Simulation summary

crystal, space group, functional, result
In26IrN27, "F-43m, cubic", r2SCANh, calculated density 7.08 g/cm^3; decomposition energy (negative if stable) 99 meV/atom
RbCuTe2, "P21/c, monoclinic", r2SCAN+rVV10, calculated density 5.22 g/cm^3; decomposition energy (negative if stable) 96 meV/atom; cohesion energy 2.99 eV per atom
La3Ni2Sn3, "Cmcm, orthorhombic", r2SCAN+rVV10, calculated density 7.46 g/cm^3; decomposition energy (negative if stable) 20 meV/atom; cohesion energy 4.83 eV per atom; density of states at the Fermi level 0.42 per eV per atom
Zn2GeSiP4, I-4, DFT-r2SCAN, calculated density 3.80 g/cm^3; decomposition energy (negative if stable) 0 meV/atom; cohesion energy 3.48 eV per atom
BaLaCuTe3, "Cmcm, orthorhombic", r2SCAN+rVV10, calculated density 6.01 g/cm^3; decomposition energy (negative if stable) -2 meV/atom; cohesion energy 4.52 eV per atom
zinc monoarsenide, "Pbca, orthorhombic", r2SCAN+rVV10, calculated density 6.08 g/cm^3; decomposition energy (negative if stable) 7 meV/atom; cohesion energy 2.56 eV per atom
ScCoGe, "Pnma, orthorhombic", DFT-r2SCAN, calculated density 6.34 g/cm^3; decomposition energy (negative if stable) -41 meV/atom; cohesion energy 4.90 eV per atom; density of states at the Fermi level 0.29 per eV per atom
AgIn3Sb2Te2, P-4m2, r2SCAN+rVV10, calculated density 5.79 g/cm^3; decomposition energy (negative if stable) 12 meV/atom; cohesion energy 2.97 eV per atom